| crystal | space group | system | experiment | method | remark | result |
|---|---|---|---|---|---|---|
| Ti2Rh(001) slab | I4/mmm | film thickness 9.7 Å | bulk Ti2Rh (phase not stated): band gap 0 eV (a metal, no gap) | r2SCAN+D3(BJ)-ATM | - | calculated energy gap 0.00 eV |
| MgCd3Zn2Te4S2 | Cm | - | - | hybrid DFT (HSE06) | - | density 5.045 g/cm3; average nearest-neighbor distance ⟨d_NN⟩ 2.538 Å; length of lattice vector a 22.56 Å; b-axis length 4.342 Å; cell parameter along the c axis 7.170 Å; cell angle beta (conventional cell) 90.10 degrees |
| Gd3Pd3CdSn2 | Amm2 | - | - | hybrid DFT (HSE06) | - | total magnetic moment per atom 2.46 Bohr magnetons per atom |
| Cd8S7Se | Pmm2 | neutral S vacancy (site 1 of 5), 32-atom cell, from the pure elements | - | DFT (LDA) | doubtful: it includes the strain energy of another functional's geometry | formation enthalpy 3.44 eV |
| TcCl3 | C2/m | - | - | r2SCAN+rVV10 | - | average DOS within approximately ±0.4 eV of the Fermi level 0.636 states/eV per atom |
| Mn2Au10AlIn | I4/mmm | - | - | TASK | - | calculated energy gap 0.00 eV |
| LaNiSb | P63/mmc | Pb substituting for Sb, 1 in 8 | - | PET-OMat-S (machine-learned potential) | - | substitutional energy 1.56 eV |
| RhPtGe | F-43m | Pd substituting for Rh, 1 in 8 | - | hybrid DFT (HSE06) | - | substitutional energy -0.02 eV |
| Sn4SiCGe4 | P1 | - | - | GFN1-xTB (tight binding) | - | volume per atom 23.2 Å³/atom |
| VCr7 | Cmmm | - | - | DFT (r2SCAN) | - | average DOS within approximately ±0.4 eV of the Fermi level 0.564 states/eV per atom |
| Cd3Zn2Te3Se2 | Cm | - | - | HISS | - | volume per atom 29.5 Å³/atom |
| GeSb3 | R-3m | - | - | PET-OMat-S (machine-learned potential) | - | volume per atom 29.1 Å³/atom |